Calculated properties

Within MACE-MPA-0 (machine-learned potential), InCaSr2O (space group P4/mmm, tetragonal) is found to have a lowest zone-center optical phonon frequency (negative if imaginary) of 74.29 cm^-1. Within DFT (r2SCAN), rutile tin(IV) oxide (+2% biaxial strain in the (100) plane) is found to have a lowest zone-center optical phonon frequency (negative if imaginary) of 133.2 cm^-1.